an extra Ru atom in amorphous Al2SiO5, Fermi level at mid-gap; PBEsol on r²SCAN geometries (remark: not checked against measurements; a learned potential made the glass; a higher charge may be more stable); thermodynamically stable charge state: 0.00 e